Calculated properties

- diamond cubic Si (space group Fd-3m), Sn on Si's site next to a vacancy of Si, in its lowest form at each charge: r²SCAN (remark: the spin is unsure) lowest eigenvalue of the elastic dipole tensor in charge state 0 (positive for lattice expansion) -18.0 eV, intermediate principal elastic dipole component, charge 0 (sign convention: positive = expansive) -0.3 eV, highest principal component of the elastic dipole tensor, P_max (charge state 0, positive for expansion of the host) -0.3 eV
- amorphous InGaZnO4, O atom (bonded to 1 In, 1 Ga and 2 Zn; 2.72 Å from the defect) at interstitial H (charge -1; as H on metal; nearest metals Zn at 1.8 Å, In at 2.0 Å, Ga at 2.8 Å, Ga at 3.1 Å and In at 3.2 Å): r²SCAN (remark: not checked against measurements; a learned potential made the glass; usually not the lowest form at this charge; without the cell's charged background, about 0.2 eV higher per unit of positive charge; with the core hole its sign may differ) initial-state chemical shift of the O 1s binding energy from its mean in the defect-free film 0.27 eV, O 1s binding energy shift in the initial-state approximation, relative to the same atom without the defect 0.15 eV
- NH3 on hydroxylated rutile SnO2(110) (4.7 terminal OH, 4.7 bridging OH per nm²), not dissociated, surface concentration 0.78E14 cm-2: r²SCAN+rVV10 (remark: not checked against measurements; depends on the slab's thickness; at best metastable, as a reacted form is lower in r2SCAN+rVV10) adsorption energy (negative if bound) -0.59 eV
- aqueous-phase oxidation of the silicon–hydrogen bond in Si(OH)F2-H by peroxyacetic acid, 3 additional explicit water molecules, 1 M etchant, stepwise oxidation: ωB97M-V/SMD//B3LYP-D4 (remark: this method missed its lab check; the change with temperature is unreliable; probably too high, as this functional overestimates saddles with a long O-O bond) Δ‡G at 80 °C (greatest increase from the reactants or any preceding local minimum) 94.7 kJ mol⁻¹, log10 of the reaction rate per bond in 1/s from the Eyring equation at 80 °C with 1 M etchant -1.1
- Al (space group Fm-3m), Be on Al's site at the intrinsic stacking fault on (111), relative to its site in the bulk: r²SCAN (VASP) (remark: not checked against measurements) E_seg (hexagonal stacking, 1.2 Å from the fault midplane) 0.042 eV, relative energy of the site with local cubic stacking at a distance of 3.5 Å from the middle of the fault 0.029 eV, relative energy of the site with local cubic stacking at a distance of 5.8 Å from the middle of the fault -0.006 eV, relative energy of the site with local cubic stacking at a distance of 10.4 Å from the middle of the fault -0.002 eV
- CH3CH adsorbed on the Mo (321) facet: rev-vdW-DF2 closest C(ads)–Mo(surf) contact 2.17 Å, closest H(ads)–Mo(surf) contact 2.00 Å, r_max(C–H), adsorbate-internal bonds 1.16 Å, C-C bond length of the adsorbed species 1.52 Å
- cubic copper (space group Fm-3m, cubic), cleavage along a (111) plane doped with Pd at Cu sites, 4.52 Pd atoms/nm² (1 per 4 primitive surface cells), charge-neutral supercell, cleaved between atomic layers 2.06 Å apart: r²SCAN (remark: not checked against measurements) relaxed work of separation W_sep (both surfaces combined) 3.04 J/m2
- orthorhombic Pca2_1 ZrO2 doped with Ge on 3.12% of the cation sites, with uncompensated vacancies on 1.56% of the O sites, zero pressure, single Zr31GeO63 SQS realization, uniform (no nucleation or domain walls) switching through the tetragonal phase: LDA (remark: the same calculation in r2SCAN+rVV10 missed its lab check; real films switch at far lower fields) intrinsic coercive field from the maximum slope of the switching path, forward 11.0 MV/cm, intrinsic coercive field for backward switching, from the steepest slope of the energy path 8.6 MV/cm